GW (G0W0 from HSE06) gives monoclinic Nb3LiNa2O6 [Cm] a calculated E_gap of 2.6 eV.